When the reaction Ru(acac)2(CO)2* → Ru(acac)(CO)2* + acac* on Ru(0001) precovered with 1.3 acac per nm² (1.59 nm² cell, acac: acetylacetonate) is calculated with RPBE//rev-vdW-DF2 (remark: the barrier may be too high, as the path starts above the reactants' lowest state; any barrier to entering the layer is left out; the saddle is mainly another motion than the bond's breaking), the transition-state energy relative to the gas-phase reactant is 1.64 eV. We ran rev-vdW-DF2 on the dissociation of adsorbed NH3 into adsorbed NH2 and H on O-precovered Mo(110) (8.0 O atoms per nm²) (slab cell with a surface area of 1.12 nm²) (remark: this method missed its lab check on clean surfaces' barriers; any barrier to entering the layer is left out) and found that its transition-state energy relative to the gas-phase reactant is -0.19 eV.